First-principles data

We ran rev-vdW-DF2 on Al(N(CH3)2)3 adsorbed on Al/Cu-terminated η2-CuAl(001) (axes b < c < a) and found that its shortest bond from adsorbate Al to surface Cu is 2.42 Å, its shortest bond from adsorbate Al to surface Al is 2.80 Å, its shortest bond from adsorbate N to surface Al is 2.01 Å, its longest Al-N bond length within the adsorbate is 2.01 Å and its longest C-N bond length within the adsorbate is 1.48 Å.
When adsorbed AlCl3 on θ-CuAl2(101) with mixed Al/Cu termination is calculated with rev-vdW-DF2, the shortest bond from adsorbate Al to surface Cu is 2.38 Å, the shortest bond from adsorbate Al to surface Al is 3.04 Å, the shortest bond from adsorbate Cl to surface Al is 2.29 Å and the longest Al-Cl bond length within the adsorbate is 2.42 Å.